Computed values

crystal  symmetry  system  functional  remark  maximum power factor divided by relaxation time at 300 K [×10¹⁰ W/(m K² s)]  maximum power factor divided by relaxation time at 600 K [×10¹⁰ W/(m K² s)]  maximum power factor divided by relaxation time at 900 K [×10¹⁰ W/(m K² s)]
La2SiO4(CN2)  P-1  electrons  r2SCAN + spin-orbit coupling  The electrons are so heavy that they may hop rather than move in bands, which the calculation assumes  4.3  3.3  2.6